Simulation summary

At the r²SCANh level, NaBeP (P63/mmc, no. 194) shows a calculated Eg^dir of 2.76 eV and a ρ_calc of 2.05 g cm⁻³.

According to HSE, TaPtIn (F-43m, no. 216) has a calculated Eg^dir of 1.48 eV.

According to HSEsol, PdPtS2 (P42/m, no. 84) has a calculated Eg^dir of 1.01 eV, a bandgap calculated with spin–orbit coupling (SOC) of 0.85 eV, a ρ_calc of 9.11 g cm⁻³ and a decomposition energy (negative if stable) of 12 meV/atom.

At the GGA-PBE level, Ba3Gd2Sc2O9 (R32) shows a calculated Eg^dir of 3.07 eV.